[BLYP] trigonal Rh2Pt7 [P-31m]: theoretical band gap = 0.00 eV
[BLYP] cadmium iodide, sheet: theoretical band gap = 2.32 eV
[DFT (LDA)] Cu2HgSnSSe3 [Cm], -0.5% uniaxial strain along [001]: theoretical band gap = 0.00 eV
[hybrid DFT (HSE06)] trigonal Ba2CoZnO2S2 [P3m1], (0001)-plane biaxial strain: +3.6%, cell clamped out of plane: theoretical band gap = 2.65 eV